crystal, symmetry, theory, bulk modulus [GPa]
C8H8Cl2O6, P2_1/c, r2SCAN+rVV10, 18